First-principles data

r2SCAN predicts that Sn₂SrO₅ (P2₁2₁2₁) has a ΔH_f of -2.2 eV atom⁻¹.
r2SCAN gives the (150) face of orthorhombic MoB an E_surf of 3.0 J/m².
HSE06 predicts that Cu₂YO₄ (C2/c) has an average altermagnetic spin splitting (HSE06) of 0.039 eV.
r2SCAN predicts that ordered BaGe₀.₅Si₀.₅P₂ (I4̄) has a total magnetic moment per atom of 0.0 μB per atom.
r2SCAN gives RuIn₂SrO₆ (P2₁) a cell volume per atom of 12 Å3/atom.
r2SCAN gives MoFeCsO₅ (P3₁21) a total magnetic moment per atom of 0.0 μB per atom.
r²SCAN+U gives Cr₂CaO₄ (C2/m) a crystal density of 4.23 g/cc and a formation energy ΔE_cp relative to the most competing phases of 19 meV atom⁻¹. In experiments on Cr2CaO4 (phase not stated), the density is 4.8 g/cm³ (pycnometry).
r²SCAN+U predicts that Cr₃Mg₂Cu₂Li₃O₁₀ (C2/m) has a largest atomic magnetic moment of 2.45 Bohr magnetons, a μ_0M_s of 0.00 T and an E(lowest non-FM order) − E(FM) of -34 meV per magnetic atom.
HSE06 gives Cu₂P₂O₇ (P1̄) a theoretical energy band gap of 3.9 eV.
r2SCAN predicts that the (511) face of orthorhombic Ni₂La₃O₇ (Cmcm) has an E_surf of 1.2 J/m².
r2SCAN predicts that ZrCaAs (I4/mmm) has a cell volume per atom of 23 Å3/atom.
r2SCAN predicts that Be3Al2C3 (R-3m) has a cell volume per atom of 9 Å3/atom.
r2SCAN gives V₂Sc₂Ba₃As₂O₅ (I4/mmm) a theoretical energy band gap of 0.4 eV.
r²SCAN+rVV10 predicts that VCr2CoAs3 (C2/m) has a largest atomic magnetic moment of 3.22 Bohr magnetons, a μ_0M_s of 0.44 T, an unsigned degree of spin polarisation at E_F of 80 % and an E(lowest non-FM order) − E(FM) of -20.5 meV per magnetic atom.
r2SCAN gives SnSi₅ (P3m1) a total magnetic moment per atom of 0.0 μB per atom.
r2SCAN predicts that Sc₃LaO₆ (P2₁2₁2₁) has a crystal density of 4.77 g/cc, a formation energy ΔE_cp relative to the most competing phases of 45 meV atom⁻¹ and a cohesive energy (E_coh) of 7.11 eV atom⁻¹.
r²SCANh predicts that ordered Li₃Mg₃Ga₀.₅Al₀.₅P₄ (I4̄m2) has a ΔH_f of -0.8 eV atom⁻¹.
r2SCAN predicts that NiCoGe (P6₃/mmc) has a G-modulus of 57 GPa and an E of 155 GPa.
r2SCAN predicts that Be₂V (Fd3̄m) (remark: the magnetic order is undecided) has a largest atomic magnetic moment of 0.43 Bohr magnetons, a μ_0M_s of 0.00 T, an unsigned degree of spin polarisation at E_F of 0.00 % and an E(lowest non-FM order) − E(FM) of -2.5 meV per magnetic atom.
r²SCAN+rVV10 predicts that PtZnS₂ (P3̄m1) has a crystal density of 7.00 g/cc, a formation energy ΔE_cp relative to the most competing phases of 276 meV atom⁻¹, a cohesive energy (E_coh) of 3.96 eV atom⁻¹ and a density of states at the Fermi energy of 0.06 per eV per atom.
r2SCAN predicts that Sr₅C₂Te (P2/c) has a crystal density of 3.13 g/cc, a formation energy ΔE_cp relative to the most competing phases of 42 meV atom⁻¹, a cohesive energy (E_coh) of 3.85 eV atom⁻¹ and a density of states at the Fermi energy of 0.27 per eV per atom.
r²SCAN+rVV10 predicts that Ru₂MnSe₅ (R3m) has a ΔH_f of -0.3 eV atom⁻¹.
r²SCAN+U+rVV10 gives CoWO3(SeO4) (Pbcm) a ΔH_f of -1.4 eV atom⁻¹.
r2SCAN gives AgCrZr₂ (P4/nmm) (nonmagnetic calculation) a ΔH_f of 0.1 eV atom⁻¹.